Relaxed structures from a DFT study of Co on Ge's site at the perfect screw dislocation in Ge (Fd-3m)

They can include metastable forms and reference structures, such as a clean host or a free molecule. Learned potentials proposed many of the starting structures, and made any amorphous part.

The defect in the dipole's cell (CoGe575, net moment 1 μB), relaxed in r2SCAN:
576
Lattice="21.2816 -19.7002 2.0054 20.7081 19.7002 -2.014 0 0 16.0607" pbc="T T T"
Ge 30.175 10.254 -1.013
Ge 27.84 9.483 -0.786
Ge 13.867 6.907 -0.656
Ge 13.868 9.366 -0.72
Ge 25.531 6.197 -0.578
Ge 16.187 10.208 -0.584
Ge 23.178 10.278 -0.574
Ge 25.487 13.587 -0.613
Ge 18.557 6.138 -0.488
Ge 20.872 6.98 -0.482
Ge 20.858 9.44 -0.527
Ge 16.181 12.669 -0.549
Ge 23.167 12.742 -0.52
Ge 18.498 13.507 -0.475
Ge 18.593 3.68 -0.339
Ge 18.471 15.966 -0.339
Ge 20.779 16.818 -0.317
Ge 20.712 19.275 -0.059
Ge 16.454 0.382 -0.024
Ge 23.358 0.441 -0.023
Ge 40.803 0.403 0.002
Ge 14.194 -0.471 0.055
Ge 5.835 0.47 0.085
Ge 30.071 0.575 0.173
Ge 25.758 -3.647 0.434
Ge 14.117 -2.936 0.379
Ge 5.713 2.92 0.375
Ge 36.071 3.626 0.385
Ge 33.758 2.758 0.499
Ge 28.065 -2.769 0.575
Ge 8.045 3.672 0.633
Ge 11.827 -6.294 0.746
Ge 11.838 -3.874 0.669
Ge 8.043 6.153 0.738
Ge 30.436 -6.921 0.907
Ge 31.36 6.981 0.862
Ge 31.364 9.439 0.943
Ge 30.447 -9.404 0.974
Ge 10.353 9.431 1.017
Ge 9.473 -6.986 1.079
Ge 10.356 6.96 1.096
Ge 32.764 -6.151 1.237
Ge 29.011 6.294 1.193
Ge 12.691 10.202 1.239
Ge 32.751 -3.671 1.34
Ge 29.002 3.88 1.266
Ge 26.678 10.285 1.276
Ge 26.674 12.755 1.341
Ge 7.063 -2.776 1.437
Ge 12.755 2.801 1.409
Ge 15.052 6.109 1.4
Ge 24.365 6.998 1.448
Ge 17.361 9.403 1.441
Ge 24.354 9.461 1.416
Ge 15.005 13.488 1.446
Ge 26.729 2.937 1.547
Ge 22.046 6.163 1.533
Ge 17.372 6.943 1.492
Ge 19.679 10.242 1.481
Ge 19.666 12.701 1.526
Ge 21.981 13.541 1.514
Ge 4.748 -3.643 1.559
Ge 35.088 -2.93 1.59
Ge 15.074 3.647 1.554
Ge 10.757 -0.567 1.677
Ge 19.771 2.857 1.704
Ge 22.079 3.704 1.678
Ge 21.947 16 1.66
Ge 34.952 -0.481 1.875
Ge 17.552 -0.452 2.043
Ge 2.286 0.437 1.986
Ge 12.973 0.372 1.97
Ge 19.856 0.404 1.993
Ge 37.28 0.376 1.983
Ge 26.847 0.512 2.029
Ge 24.528 -0.363 2.058
Ge 6.973 -0.341 2.116
Ge 20.036 -16.841 2.271
Ge 22.343 -15.984 2.296
Ge 22.267 -3.68 2.323
Ge 17.6 -2.908 2.285
Ge 37.248 2.825 2.346
Ge 22.319 -13.525 2.434
Ge 19.963 -6.991 2.446
Ge 15.291 -3.752 2.387
Ge 24.583 -2.82 2.391
Ge 4.542 3.74 2.389
Ge 17.656 -12.762 2.473
Ge 24.633 -12.682 2.515
Ge 17.65 -10.299 2.528
Ge 19.969 -9.454 2.488
Ge 15.303 -6.209 2.525
Ge 22.28 -6.143 2.462
Ge 15.335 -13.605 2.56
Ge 24.632 -10.22 2.552
Ge 26.947 -6.911 2.637
Ge 10.626 -2.894 2.616
Ge 32.546 3.626 2.63
Ge 12.989 -9.491 2.731
Ge 26.948 -9.374 2.697
Ge 12.99 -7.042 2.74
Ge 29.246 -3.525 2.768
Ge 29.932 0.556 2.769
Ge 9.2 3.008 2.766
Ge 32.54 6.098 2.787
Ge 29.255 -6.048 2.854
Ge 9.103 0.597 3.049
Ge 30.176 10.263 3.009
Ge 33.971 -7.043 3.239
Ge 8.299 -6.133 3.159
Ge 30.201 2.95 3.163
Ge 11.547 6.12 3.174
Ge 8.315 -3.657 3.281
Ge 11.552 3.647 3.318
Ge 27.85 7.012 3.269
Ge 13.86 9.403 3.299
Ge 27.846 9.474 3.262
Ge 31.595 -2.864 3.37
Ge 13.872 6.936 3.365
Ge 16.187 10.217 3.432
Ge 23.174 10.268 3.439
Ge 25.483 13.573 3.389
Ge 18.549 6.13 3.524
Ge 25.534 6.179 3.453
Ge 20.866 6.973 3.529
Ge 20.854 9.432 3.485
Ge 16.175 12.676 3.464
Ge 23.165 12.731 3.491
Ge 18.492 13.516 3.541
Ge 36.27 -3.753 3.588
Ge 3.543 -2.84 3.628
Ge 16.268 2.819 3.621
Ge 25.564 3.712 3.571
Ge 38.579 -2.911 3.69
Ge 23.25 2.884 3.706
Ge 18.581 3.67 3.67
Ge 18.464 15.977 3.679
Ge 20.771 16.824 3.703
Ge 38.52 -0.453 3.929
Co 28.054 -0.397 3.864
Ge 3.377 -0.395 3.983
Ge 21.027 -0.423 4.026
Ge 16.317 0.372 3.995
Ge 23.318 0.43 4.005
Ge 33.884 0.376 3.996
Ge 40.825 0.4 3.986
Ge 20.689 19.278 3.983
Ge 13.996 -0.487 4.103
Ge 5.635 0.458 4.067
Ge 23.519 -16.809 4.275
Ge 18.856 -16.028 4.313
Ge 18.768 -3.731 4.31
Ge 21.076 -2.878 4.292
Ge 31.622 -0.531 4.281
Ge 18.789 -6.19 4.446
Ge 14.114 -2.937 4.392
Ge 5.711 2.922 4.392
Ge 36.058 3.644 4.417
Ge 18.83 -13.567 4.459
Ge 25.805 -13.502 4.524
Ge 21.147 -12.72 4.452
Ge 21.14 -10.258 4.498
Ge 23.459 -9.415 4.544
Ge 16.474 -7.03 4.52
Ge 23.453 -6.95 4.498
Ge 25.781 -3.637 4.459
Ge 14.161 -12.793 4.617
Ge 16.477 -9.49 4.552
Ge 25.774 -6.109 4.606
Ge 11.78 -3.688 4.646
Ge 33.736 2.803 4.559
Ge 28.126 -12.685 4.702
Ge 14.161 -10.335 4.687
Ge 28.125 -10.226 4.719
Ge 11.781 -6.168 4.748
Ge 28.048 -2.644 4.716
Ge 7.99 3.859 4.688
Ge 7.999 6.28 4.769
Ge 30.45 -6.964 4.902
Ge 31.351 6.932 4.866
Ge 30.45 -9.433 4.97
Ge 10.359 9.437 5.032
Ge 31.352 9.403 4.95
Ge 9.466 -6.97 5.106
Ge 10.353 6.974 5.103
Ge 32.808 -6.284 5.231
Ge 29.039 6.112 5.215
Ge 32.815 -3.863 5.302
Ge 29.046 3.618 5.296
Ge 12.689 10.215 5.283
Ge 26.66 10.308 5.288
Ge 7.074 -2.819 5.418
Ge 15.049 6.093 5.412
Ge 24.348 9.459 5.431
Ge 26.657 12.766 5.36
Ge 12.765 2.763 5.455
Ge 26.749 2.767 5.531
Ge 22.037 6.164 5.546
Ge 17.37 6.937 5.507
Ge 24.355 6.995 5.46
Ge 17.36 9.4 5.453
Ge 19.68 10.241 5.493
Ge 19.67 12.702 5.536
Ge 15.008 13.488 5.469
Ge 21.988 13.545 5.524
Ge 4.755 -3.665 5.56
Ge 35.096 -2.938 5.597
Ge 15.082 3.625 5.572
Ge 9.072 0.551 5.693
Ge 19.759 2.856 5.714
Ge 22.066 3.706 5.684
Ge 21.958 16.007 5.669
Ge 26.874 0.234 5.801
Ge 35.137 -0.473 5.902
Ge 17.546 -0.457 6.006
Ge 6.856 -0.39 5.98
Ge 24.507 -0.417 6.032
Ge 19.833 0.401 5.975
Ge 37.408 0.376 5.99
Ge 12.856 0.327 6.132
Ge 2.283 0.434 6.053
Ge 20.041 -16.846 6.279
Ge 22.347 -15.996 6.305
Ge 22.235 -3.706 6.338
Ge 17.589 -2.912 6.291
Ge 22.322 -13.536 6.447
Ge 15.283 -3.76 6.405
Ge 24.541 -2.862 6.394
Ge 37.267 2.819 6.35
Ge 4.537 3.738 6.402
Ge 17.652 -12.758 6.492
Ge 24.637 -12.695 6.529
Ge 17.646 -10.299 6.545
Ge 19.963 -9.459 6.506
Ge 19.952 -7.002 6.466
Ge 15.298 -6.22 6.532
Ge 22.265 -6.161 6.48
Ge 15.333 -13.596 6.589
Ge 24.628 -10.236 6.567
Ge 26.945 -6.96 6.649
Ge 9.201 2.875 6.634
Ge 12.974 -9.504 6.714
Ge 26.953 -9.424 6.707
Ge 12.976 -7.041 6.703
Ge 29.263 -3.69 6.722
Ge 32.498 3.632 6.696
Ge 10.627 -3.021 6.779
Ge 32.52 6.106 6.818
Ge 29.268 -6.152 6.855
Ge 31.688 -0.618 6.944
Ge 30.171 10.241 7.015
Ge 10.728 -0.611 7.066
Ge 8.277 -6.129 7.184
Ge 31.611 -3.028 7.235
Ge 11.527 6.113 7.182
Ge 27.84 7.004 7.223
Ge 27.838 9.461 7.24
Ge 33.968 -7.027 7.3
Ge 8.275 -3.659 7.33
Ge 30.186 2.857 7.349
Ge 11.513 3.638 7.302
Ge 13.868 9.365 7.307
Ge 25.541 6.135 7.43
Ge 13.867 6.906 7.373
Ge 16.186 10.208 7.446
Ge 25.486 13.587 7.416
Ge 25.565 3.652 7.549
Ge 18.555 6.138 7.541
Ge 20.87 6.98 7.546
Ge 20.856 9.44 7.503
Ge 23.176 10.278 7.453
Ge 16.182 12.669 7.478
Ge 23.166 12.742 7.51
Ge 36.271 -3.754 7.599
Ge 3.564 -2.843 7.633
Ge 16.284 2.827 7.647
Ge 18.497 13.508 7.554
Ge 38.576 -2.91 7.715
Ge 23.238 2.872 7.704
Ge 18.59 3.68 7.688
Ge 18.472 15.967 7.689
Ge 20.779 16.82 7.713
Ge 33.826 0.319 7.87
Ge 38.513 -0.455 7.986
Ge 3.517 -0.394 8.004
Ge 20.982 -0.431 8.02
Ge 27.823 -0.426 8.032
Ge 16.453 0.38 8.002
Ge 23.281 0.419 7.979
Ge 40.8 0.403 8.023
Ge 20.709 19.276 7.965
Ge 14.193 -0.471 8.083
Ge 5.836 0.47 8.116
Ge 23.511 -16.807 8.301
Ge 18.866 -16.025 8.322
Ge 18.752 -3.73 8.323
Ge 21.058 -2.883 8.304
Ge 30.034 0.538 8.311
Ge 14.115 -2.937 8.408
Ge 5.713 2.919 8.405
Ge 36.067 3.622 8.42
Ge 18.834 -13.567 8.47
Ge 25.806 -13.503 8.549
Ge 21.149 -12.724 8.463
Ge 21.138 -10.266 8.511
Ge 16.461 -7.032 8.538
Ge 23.446 -6.967 8.511
Ge 18.776 -6.19 8.461
Ge 25.752 -3.671 8.46
Ge 33.752 2.756 8.539
Ge 14.143 -12.779 8.638
Ge 16.468 -9.492 8.569
Ge 23.455 -9.425 8.558
Ge 25.765 -6.131 8.612
Ge 28.078 -2.836 8.637
Ge 14.142 -10.31 8.702
Ge 11.836 -3.878 8.698
Ge 8.046 3.67 8.664
Ge 28.12 -12.669 8.769
Ge 28.123 -10.215 8.767
Ge 11.824 -6.299 8.775
Ge 8.044 6.149 8.77
Ge 30.46 -6.98 8.925
Ge 31.348 6.966 8.895
Ge 30.46 -9.444 8.996
Ge 31.357 9.428 8.974
Ge 9.47 -6.995 9.108
Ge 10.358 6.952 9.129
Ge 10.357 9.419 9.054
Ge 28.996 6.267 9.226
Ge 32.774 -6.171 9.263
Ge 28.986 3.846 9.297
Ge 12.694 10.193 9.271
Ge 26.679 10.28 9.298
Ge 32.774 -3.693 9.358
Ge 12.755 2.804 9.442
Ge 15.051 6.109 9.431
Ge 24.357 9.447 9.431
Ge 26.674 12.751 9.367
Ge 7.063 -2.776 9.468
Ge 17.372 6.943 9.523
Ge 24.37 6.977 9.455
Ge 17.359 9.403 9.472
Ge 19.678 10.242 9.511
Ge 15.009 13.484 9.477
Ge 21.979 13.542 9.543
Ge 4.747 -3.643 9.589
Ge 35.104 -2.937 9.616
Ge 26.711 2.897 9.596
Ge 15.075 3.647 9.585
Ge 22.046 6.158 9.557
Ge 19.664 12.702 9.557
Ge 10.759 -0.567 9.71
Ge 19.766 2.853 9.729
Ge 22.075 3.699 9.699
Ge 21.946 16.001 9.69
Ge 34.984 -0.487 9.893
Ge 24.374 -0.407 10.046
Ge 2.285 0.438 10.014
Ge 12.977 0.374 10.002
Ge 19.841 0.4 10.021
Ge 26.631 0.438 9.95
Ge 37.301 0.375 10.005
Ge 17.542 -0.454 10.073
Ge 6.973 -0.341 10.147
Ge 20.035 -16.842 10.299
Ge 22.341 -15.986 10.325
Ge 22.235 -3.703 10.347
Ge 17.593 -2.911 10.317
Ge 15.286 -3.755 10.419
Ge 24.541 -2.853 10.397
Ge 37.254 2.824 10.375
Ge 4.541 3.739 10.419
Ge 22.317 -13.528 10.464
Ge 17.652 -12.767 10.504
Ge 24.631 -12.688 10.545
Ge 19.962 -9.463 10.518
Ge 19.951 -7.003 10.476
Ge 22.265 -6.16 10.49
Ge 15.331 -13.609 10.592
Ge 17.644 -10.305 10.558
Ge 24.63 -10.227 10.582
Ge 15.298 -6.213 10.556
Ge 10.627 -2.895 10.646
Ge 26.946 -9.384 10.727
Ge 26.952 -6.927 10.667
Ge 32.546 3.641 10.674
Ge 12.982 -9.499 10.762
Ge 12.986 -7.048 10.771
Ge 29.31 -3.666 10.758
Ge 9.201 3.008 10.798
Ge 32.544 6.11 10.822
Ge 29.291 -6.136 10.868
Ge 30.095 0.591 10.946
Ge 30.175 10.266 11.038
Ge 9.104 0.597 11.081
Ge 8.299 -6.135 11.186
Ge 30.197 3.002 11.22
Ge 11.546 6.123 11.212
Ge 33.978 -7.054 11.269
Ge 8.315 -3.659 11.31
Ge 27.845 7.02 11.294
Ge 13.86 9.402 11.334
Ge 27.844 9.479 11.288
Ge 31.625 -2.904 11.389
Ge 11.551 3.649 11.353
Ge 13.872 6.935 11.398
Ge 25.483 13.572 11.416
Ge 25.526 6.194 11.473
Ge 20.856 9.43 11.513
Ge 16.187 10.216 11.465
Ge 23.177 10.262 11.459
Ge 16.174 12.676 11.499
Ge 23.166 12.727 11.516
Ge 36.278 -3.757 11.619
Ge 25.541 3.738 11.593
Ge 18.551 6.128 11.553
Ge 20.87 6.969 11.557
Ge 18.491 13.516 11.574
Ge 38.585 -2.912 11.721
Ge 3.541 -2.839 11.659
Ge 16.271 2.819 11.652
Ge 23.239 2.888 11.734
Ge 18.585 3.668 11.701
Ge 18.463 15.977 11.714
Ge 20.771 16.823 11.736
Ge 27.974 -0.347 11.896
Ge 38.534 -0.454 11.957
Ge 3.373 -0.394 12.012
Ge 16.324 0.373 12.033
Ge 23.281 0.436 12.034
Ge 33.973 0.375 12.025
Ge 40.834 0.401 12.015
Ge 20.688 19.278 12.017
Ge 14 -0.486 12.139
Ge 21.003 -0.423 12.061
Ge 5.633 0.458 12.097
Ge 23.518 -16.809 12.304
Ge 18.86 -16.028 12.343
Ge 18.765 -3.731 12.341
Ge 21.071 -2.878 12.322
Ge 31.763 -0.574 12.299
Ge 14.115 -2.936 12.425
Ge 5.71 2.922 12.423
Ge 36.069 3.647 12.448
Ge 18.831 -13.567 12.489
Ge 21.147 -12.721 12.482
Ge 21.139 -10.26 12.528
Ge 23.452 -6.954 12.524
Ge 18.788 -6.189 12.477
Ge 25.744 -3.641 12.471
Ge 25.805 -13.504 12.555
Ge 14.164 -12.787 12.648
Ge 16.478 -9.488 12.582
Ge 23.457 -9.417 12.573
Ge 16.474 -7.029 12.551
Ge 25.771 -6.108 12.626
Ge 28.06 -2.776 12.596
Ge 33.751 2.804 12.584
Ge 28.125 -12.686 12.732
Ge 14.163 -10.331 12.719
Ge 11.781 -3.687 12.677
Ge 7.99 3.86 12.719
Ge 28.125 -10.229 12.751
Ge 11.781 -6.166 12.778
Ge 7.999 6.281 12.8
Ge 30.462 -6.984 12.944
Ge 31.359 6.955 12.899
Ge 30.453 -9.444 13.009
Ge 31.358 9.421 12.982
Ge 9.466 -6.968 13.135
Ge 10.349 6.981 13.143
Ge 10.354 9.449 13.077
Ge 32.818 -6.297 13.263
Ge 32.828 -3.878 13.341
Ge 29.043 3.686 13.341
Ge 29.042 6.16 13.25
Ge 12.688 10.217 13.319
Ge 26.66 10.314 13.317
Ge 7.074 -2.819 13.447
Ge 15.051 6.093 13.444
Ge 26.657 12.769 13.389
Ge 12.766 2.763 13.487
Ge 17.373 6.936 13.538
Ge 24.353 7.009 13.488
Ge 17.362 9.398 13.485
Ge 24.346 9.468 13.458
Ge 19.683 10.239 13.523
Ge 15.006 13.489 13.504
Ge 4.754 -3.666 13.588
Ge 35.106 -2.938 13.629
Ge 26.714 2.924 13.602
Ge 15.084 3.625 13.604
Ge 22.04 6.168 13.578
Ge 19.671 12.7 13.566
Ge 21.991 13.54 13.553
Ge 9.07 0.55 13.724
Ge 19.764 2.857 13.748
Ge 22.07 3.709 13.721
Ge 21.959 16.004 13.699
Ge 35.187 -0.474 13.941
Ge 26.825 0.48 13.906
Ge 17.558 -0.454 14.05
Ge 6.854 -0.39 14.01
Ge 24.516 -0.384 14.042
Ge 19.849 0.404 14.027
Ge 37.444 0.377 14.028
Ge 2.282 0.435 14.085
Ge 12.857 0.328 14.165
Ge 20.045 -16.845 14.309
Ge 22.35 -15.994 14.336
Ge 17.596 -2.908 14.326
Ge 15.288 -3.756 14.438
Ge 22.253 -3.685 14.366
Ge 24.564 -2.831 14.423
Ge 37.278 2.821 14.381
Ge 4.538 3.741 14.433
Ge 22.325 -13.533 14.478
Ge 17.658 -12.753 14.522
Ge 19.969 -9.451 14.536
Ge 19.961 -6.991 14.495
Ge 22.277 -6.145 14.507
Ge 15.341 -13.592 14.619
Ge 24.64 -12.69 14.559
Ge 17.651 -10.293 14.575
Ge 24.631 -10.23 14.596
Ge 15.303 -6.214 14.563
Ge 12.98 -9.493 14.745
Ge 26.955 -9.411 14.734
Ge 12.98 -7.033 14.734
Ge 26.947 -6.945 14.674
Ge 29.262 -3.646 14.734
Ge 9.201 2.875 14.665
Ge 32.513 3.65 14.714
Ge 10.627 -3.02 14.809
Ge 32.531 6.122 14.845
Ge 29.267 -6.117 14.87
Ge 31.726 -0.608 14.917
Ge 10.727 -0.611 15.096
Ge 8.278 -6.127 15.214
Ge 11.527 6.113 15.214
Ge 33.965 -7.025 15.341
Ge 31.616 -3.012 15.255
Ge 11.512 3.638 15.333
Ge 27.84 7.034 15.262
Ge 8.276 -3.657 15.36
Ge 30.2 2.908 15.363
Ge 36.266 -3.753 15.638
Ge 25.549 3.744 15.609
Ge 3.565 -2.844 15.663
Ge 16.287 2.827 15.679
Ge 23.249 2.892 15.746
Ge 38.573 -2.909 15.751
Ge 33.844 0.323 15.886
Ge 38.517 -0.456 16.033
Ge 3.516 -0.394 16.035
Ge 27.841 -0.344 16.041
Ge 21.035 -0.415 16.073
Ge 23.512 -16.806 16.332
Ge 21.082 -2.869 16.34
Ge 18.873 -16.02 16.353
Ge 18.77 -3.719 16.356
Ge 18.84 -13.562 16.501
Ge 21.153 -12.717 16.493
Ge 21.144 -10.258 16.541
Ge 23.454 -6.954 16.54
Ge 18.788 -6.179 16.492
Ge 25.807 -13.499 16.58
Ge 16.476 -9.483 16.599
Ge 23.46 -9.414 16.587
Ge 16.471 -7.023 16.568
Ge 25.771 -6.111 16.638
Ge 14.153 -12.767 16.666
Ge 14.15 -10.3 16.732
Ge 28.12 -12.661 16.799
Ge 28.121 -10.205 16.796
